Simulation summary

hafnium tantalum chromium nitride (HfTaCr₄N₆) (space group P3m1) / HSEsol (remark: not the ground state) / maximum spin magnetic moment on a single atom 2.463 μ_B
yttrium gallium aluminum nitride (YGaAlN₃) (space group P2₁) / rev-vdW-DF2 / cell volume per atom 13.0 Å³ per atom
L12 LaPd₃ / GGA-PBE / density of states within about 0.2 eV of the Fermi energy 0.246 states/eV per atom / mean Fermi velocity ⟨v_F⟩ 7.438 10⁵ m/s
magnesium zinc selenide (MgZnSe₂) (space group P3m1) / GGA-PBEsol (remark: without LO-TO splitting) / highest phonon wavenumber at q = 0 (without LO–TO splitting) 292 cm^-1
BaBiO₂Cl (space group Cmcm), (100) surface plane, 5.8 Å film / DFT-LDA / ionisation energy 6.45 eV
SnSi₂C₃ (space group I4̄m2), neutral carbon interstitial, 30-atom cell / AM05 (remark: doubtful: the moment doesn't fit the electron count, so bands are partly filled on this k-mesh) / net μ_spin per cell 0.788 μ_B / maximum spin magnetic moment on a single atom 0.128 μ_B
Ge2RhVTe6 (space group R3), sheet, 2 layers / DFT-LDA / density of states within about 0.2 eV of the Fermi energy 0.512 states/eV per atom / spin polarisation near the Fermi level 94.15 % / maximum spin magnetic moment on a single atom 1.814 μ_B
Pt₅NiGe₃Si (space group Amm2), (010) surface plane, 6.9 Å film / GGA-PBEsol / density of states within about 0.2 eV of the Fermi energy 0.462 states/eV per atom
omega-phase Zr, (0001) surface plane, 14.5 Å film / vdW-DF-cx / work function Φ 2.85 eV; vs experimental value: Zr (P63/mmc): work function 4.21 eV (polycrystal, thermionic)
copper chromium bromide (CuCrBr₄) (space group P2/m), free-standing 2D crystal, 2 layers / rVV10 / mean NN distance 2.564 Å / height difference Δz between the highest and lowest atoms 9.076 Å / average layer spacing d_avg 5.982 Å
VPt3 (space group Pm-3m), (111) surface, 6.8 Å film / GGA-PBE / surface energy per unit area 1.76 J m-2
hafnium tantalum niobium carbide (HfTaNbC₃) (space group Imm2), neutral carbon vacancy (site 3 of 3), 30-atom cell / GGA-PBEsol / average outward breathing displacement of the defect's nearest neighbours 0.092 Å / max. displacement of host atoms 0.130 Å